Simulation summary

We ran DFT (r2SCAN) on Au<sub>6</sub>PtZn<sub>10</sub> in P-31m and found that its Im ε<sub>inter</sub> at ħω = 3 eV is 9.2 and its Im ε<sub>inter</sub> at ħω = 5 eV is 4.3.
When Ru5ZnSi4 in P4/mmm is calculated with DFT (r2SCAN), the Im ε<sub>inter</sub> at ħω = 3 eV is 14 and the Im ε<sub>inter</sub> at ħω = 5 eV is 7.3.
When Cu<sub>2</sub>Ge<sub>3</sub>La<sub>3</sub> in Cmcm is calculated with DFT (r2SCAN), the Im ε<sub>inter</sub> at ħω = 0.5 eV is 34, the Im ε<sub>inter</sub> at ħω = 0.75 eV is 24, the Im ε<sub>inter</sub> at ħω = 1 eV is 18, the Im ε<sub>inter</sub> at ħω = 1.25 eV is 19, the Im ε<sub>inter</sub> at ħω = 1.5 eV is 20 and the Im ε<sub>inter</sub> at ħω = 2 eV is 18.
When Cu<sub>2</sub>YZn<sub>3</sub> in P6/mmm is calculated with DFT (r2SCAN), the Im ε<sub>inter</sub> at ħω = 3 eV is 8.8 and the Im ε<sub>inter</sub> at ħω = 5 eV is 7.8.
We ran DFT (r2SCAN) on MoCo2B4 in Immm and found that its Im ε<sub>inter</sub> at ħω = 0.5 eV is 33, its Im ε<sub>inter</sub> at ħω = 0.75 eV is 35, its Im ε<sub>inter</sub> at ħω = 1 eV is 35, its Im ε<sub>inter</sub> at ħω = 1.25 eV is 33, its Im ε<sub>inter</sub> at ħω = 1.5 eV is 32 and its Im ε<sub>inter</sub> at ħω = 2 eV is 26.
We ran r²SCAN+rVV10 on AuCsTe<sub>3</sub>Y in Cmcm and found that its Im ε<sub>inter</sub> at ħω = 3 eV is 4.6 and its Im ε<sub>inter</sub> at ħω = 5 eV is 5.9.
We ran DFT (r2SCAN) on NiPt5Ag2 in I4/mmm and found that its Im ε<sub>inter</sub> at ħω = 0.5 eV is 119, its Im ε<sub>inter</sub> at ħω = 0.75 eV is 81, its Im ε<sub>inter</sub> at ħω = 1 eV is 70, its Im ε<sub>inter</sub> at ħω = 1.25 eV is 42, its Im ε<sub>inter</sub> at ħω = 1.5 eV is 33 and its Im ε<sub>inter</sub> at ħω = 2 eV is 22.
We ran DFT (r2SCAN) on GeHf<sub>2</sub>Ni in P2<sub>1</sub>/m and found that its Im ε<sub>inter</sub> at ħω = 0.5 eV is 76, its Im ε<sub>inter</sub> at ħω = 0.75 eV is 48, its Im ε<sub>inter</sub> at ħω = 1 eV is 26, its Im ε<sub>inter</sub> at ħω = 1.25 eV is 19, its Im ε<sub>inter</sub> at ħω = 1.5 eV is 18 and its Im ε<sub>inter</sub> at ħω = 2 eV is 15.